Simulation summary

According to r²SCAN, Ir migration by the vacancy mechanism in V2AlC (space group P63/mmc) (on Al's site, paired with a vacancy of Al) has a magnetic moment of Ir (in the lowest state) of 0 μB, a relaxation volume (in the lowest state) of -0.9 Å³, a shortest Ir-V distance (in the lowest state) of 2.69 Å and a shortest Ir-Al distance (in the lowest state) of 2.73 Å.